DFT results

F/Si(100)-(2×1) with F-Si-Si-F dimers, etch step (*Si)SiF3 + H2O(g) → *SiH + SiF3(OH)(g) (H2O breaking the last Si-Si back bond; once the site has reacted with 2 F2), 1.18 nm² supercell; HSE06-D3(BJ)//r2SCAN+rVV10 (remark: its k-points omit Γ, so the gap may be too wide; the saddle covers only a later part of the step); computed HOMO–LUMO gap of the thin slab at the transition state, including surface states: 1.55 eV
H-free amorphous silicon oxycarbide with 9 at.% C (Si<sub>42</sub>C<sub>10</sub>O<sub>64</sub> model), reaction Si-O + H2O → Si-OH + H-O of one molecule with one Si-O bond, representative scissile bond of 1.63 Å, attacked Si center bearing 3 O and 1 C, departing O 2-fold coordinated by Si with a bond angle of 139°; rev-vdW-DF2 on r2SCAN+rVV10 geometries (remark: not checked against measurements; the glass is a bond-switching model; other bonds change too); energy of the pre-reaction complex relative to the gas-phase molecule and the bare glass: 0.52 eV
gas-phase reaction La(Me-amd)3 + H2O → La(OH)(Me-amd)2 + HMe-amd, Me-amd: N,N'-dimethylacetamidinato; transition-state theory on ωB97M-V//PBE0-D3(BJ) (remark: not checked against measurements; the saddle lies below the separated products; the reactants first form a complex; the barrier from the reactants' complex may be much higher; at the collision or kT/h limit); log10(k<sub>obs</sub>/s⁻¹) under pseudo-first-order conditions, 100 Pa co-reactant, 200 °C: 7.0
the reaction CN* → C* + N* on Ni-terminated δ-Ni2Si(100) (axes b < a < c); harmonic transition-state theory on r2SCAN+rVV10//rev-vdW-DF2 (remark: the same calculation in rev-vdW-DF2 missed its lab check on barriers; the surface itself rearranges; a much lower path may exist); decadic logarithm of the forward rate coefficient in s⁻¹ at 200 °C: -18.0; decadic logarithm of the forward rate coefficient in s⁻¹ at 300 °C: -12.7; decadic logarithm of the forward rate coefficient in s⁻¹ at 400 °C: -9.0; log₁₀(k_−1/s⁻¹), reverse step, per site with θ = 1 for each reacting adsorbate, T = 300 °C: -0.6
gas-phase dissociation C2F5CH2OH⁻ (in loosely held pieces) → CF3CF2CH2 + OH⁻, parent molecule: 2,2,3,3,3-pentafluoro-1-propanol; ωB97M-V//ωB97X-D3(BJ) (remark: not checked against measurements); dissociation energy at 0 K: 2.51 eV
zirconium trialuminide (space group I4/mmm), antisite disorder, D0_23 structure, long-range order parameter S = 0.90 (1 = ordered, 0 = random); DFT (PBEsol); RMS atomic displacement from lattice sites: 0.06 angstrom; largest principal strain against the perfect crystal at equal volume (in any cell, uncertain by up to 2 points): 1.1 %
CaSi (space group Cmcm), off-center N on Si's site; DFT (PBEsol) (remark: not checked against measurements); relative formation energy of N (most stable site = 0) under extreme Ca-rich conditions, at which a native defect forms at no energy cost: 0.06 eV; relative formation energy of N (most stable site = 0) under extreme Si-rich conditions, at which a native defect forms at no energy cost: 2.61 eV; E<sub>f</sub> − E<sub>f</sub>,min for N sites at mid-range chemical potentials: 1.33 eV
copper dialuminide (space group I4/mcm), free-standing 1.98 nm thick (110) film, 19-atomic-layer slab, both surfaces Al-terminated, unrelaxed spacing of 0.77 Å to the subsurface Cu layer, T = 300 K, transport along [001]; RPBE on rescaled r2SCAN geometries (remark: not checked against measurements); ballistic conductance per unit width at E − E<sub>F</sub> = -0.2 eV: 25.1 G₀/nm; ballistic conductance per unit width at E − E<sub>F</sub> = -0.1 eV: 25.7 G₀/nm; ballistic conductance per unit width at E − E<sub>F</sub> = +0.1 eV: 27.0 G₀/nm; ballistic conductance per unit width at E − E<sub>F</sub> = +0.2 eV: 26.0 G₀/nm
Ir(acac)(CO)2 adsorbed on Ir(111) precovered with 5.6 NH per nm², 1.61 nm² cell, acac: acetylacetonate; r2SCAN+rVV10//rev-vdW-DF2 (remark: the same calculation in rev-vdW-DF2 missed its lab check on clean surfaces; the layer rearranges into a higher form than its reference, and a lower one may exist; the layer has a lower arrangement that the search missed; the search may have missed a lower arrangement of the layer); E<sub>ad</sub> (negative = bound): -2.51 eV; weakening of adsorption relative to the clean surface (positive if weaker): 1.05 eV
gaseous AlHCl, name: chlorohydridoaluminium; PBE0-D3(BJ)//ωB97X-D3(BJ) (remark: not checked against measurements); vertical IP: 8.39 eV; vertical EA: 1.07 eV; AEA: 1.49 eV; vertical detachment energy (VDE) of the anion: 1.84 eV
tetragonal (P42/nmc) ZrO2 with Pb on 3.12% of the cation sites and compensating vacancies on 1.56% of the O sites, stress-free, one quasi-random Zr31PbO63 cell; r2SCAN+rVV10; effective coordination number of Pb: 5.5; mean bond length of lead atoms: 2.381 angstrom; effective coordination number of Zr: 6.5; mean bond length of zirconium atoms: 2.150 angstrom; effective coordination number of O: 3.3; mean bond length of oxygen atoms: 2.152 angstrom
the reaction Ru(CH2CHCHCH2)(PhEt)* + O* → Ru(PhEt)* + CH2CHCHCH2O* on Ru(10-15), PhEt: ethylbenzene; r2SCAN+rVV10//rev-vdW-DF2 (remark: the same calculation in rev-vdW-DF2 missed its lab check; only an estimate, as no saddle converged); E<sub>a</sub> relative to separately adsorbed reactants: 1.05 eV
the gas-phase dissociative electron attachment e⁻ + HfCl3(OPh) → HfCl2(OPh) + Cl⁻; PBE0-D3(BJ)//ωB97X-D3(BJ) (remark: not checked against measurements); thermochemical threshold E<sub>th</sub>(0 K): 1.71 eV
interface between two Si-terminated fluorite NiSi<sub>2</sub>(111) slabs with 3.2 interfacial O atoms per nm², bottom layer first, close-packed rows kept parallel, leads in twinned orientation; r2SCAN meta-GGA (remark: an idealized interface); σ<sub>Bader</sub>(O): -5.4 e/nm²
V_O defect in amorphous In-Zn oxide, In/Zn = 5/1, S2 (174-atom structural model); HISS + transition-state theory with r2SCAN prefactors (remark: a learned potential made the glass; not checked against measurements); log₁₀(D / cm² s⁻¹) at 100 °C for E<sub>F</sub> = E<sub>CBM</sub>, including trapping at q = 0: -14.3; log₁₀(D / cm² s⁻¹) at 200 °C for E<sub>F</sub> = E<sub>CBM</sub>, including trapping at q = 0: -11.8; log₁₀(D / cm² s⁻¹) at 300 °C for E<sub>F</sub> = E<sub>CBM</sub>, including trapping at q = 0: -10.1; log₁₀(D / cm² s⁻¹) at 400 °C for E<sub>F</sub> = E<sub>CBM</sub>, including trapping at q = 0: -9.0
gaseous Ge(vinyl)⁻, triplet, anion of: vinylgermanium; ωB97X-D3(BJ); Hirshfeld charge on Ge: -0.56 e; vinyl group Hirshfeld charge: -0.44 e; spin population (Hirshfeld) of the germanium atom: 1.68; spin population on the CH=CH2 group (Hirshfeld): 0.32
isolated neutral Cl–Cl atom pair, lowest-lying state found, unrestricted orbitals; scalar-relativistic CCSD(T) (remark: less sure, as one determinant describes the pair poorly; unlike r2SCAN's); number of spin-up minus spin-down electrons with the atoms 0.15 Å apart: 0.00; number of spin-up minus spin-down electrons with the atoms 0.2 Å apart: 0.00; number of spin-up minus spin-down electrons with the atoms 0.25 Å apart: 0.00; number of spin-up minus spin-down electrons with the atoms 0.3 Å apart: 0.00
bare Mo(110), C atom (bonded to 2 O and C, and to Mo of the surface) of intact adsorbed CF3COOH, coverage 0.89 per nm²; PBEsol ΔSCF on r2SCAN+rVV10 geometries (remark: not checked against measurements); C 1s core-level shift relative to C bonded to 2 O and one C in gas-phase CF<sub>3</sub>COOH after adding the work function of the adsorbate-free surface: -4.75 eV
gas-phase dissociative ionization e⁻ + MoO2Cl2(SMe2) → MoOCl2(SMe2)⁺ + O + 2 e⁻; PBE0-D3(BJ)//ωB97X-D3(BJ) (remark: not checked against measurements); thermochemical threshold E<sub>th</sub>(0 K): 12.47 eV
monoclinic (P21/c) ZrO2 with Sc on 12.5% of the cation sites and F on 6.25% of the anion sites, stress-free, one quasi-random Zr28Sc4O60F4 cell; DFT-LDA (remark: not checked against measurements); relative energy (polar Pca2_1 phase = 0): -37.5 meV per formula unit
gas-phase dissociative ionization e⁻ + WCp(CO)(NO) → WCp(NO)⁺ + CO + 2 e⁻; B2GP-PLYP-D3(BJ)//ωB97X-D3(BJ) (remark: not checked against measurements; the double hybrid and the other functionals disagree; a ground state's spin is unsure); thermochemical threshold E<sub>th</sub>(0 K): 9.89 eV
gas-phase dissociative electron attachment e⁻ + SnF4(OMe2) → SnF3(OMe2)⁻ (as loosely held pieces) + F; r2SCAN-D4//ωB97X-D3(BJ) (remark: not checked against measurements); thermochemical threshold E<sub>th</sub>(0 K): 1.09 eV
the gas-phase oxidative addition Ni(PF3)3 + SiH2Cl2 → Ni(SiH2Cl)Cl(PF3)3; PBE0-D3(BJ)//ωB97X-D3(BJ) (remark: the same calculation in ωB97M-V missed its lab check on transition metals' reaction enthalpies; a species has a lower, rearranged form); ΔH<sub>r</sub>(T = 298 K): 5.1 kJ mol⁻¹
N<sub>2</sub>* on Co/Si-terminated CoSi(100) precovered with 9.4 SiCl/nm², 1.17 nm² surface supercell; rev-vdW-DF2 (remark: this method missed its lab check on clean surfaces); E<sub>ad</sub> (negative = bound): -0.10 eV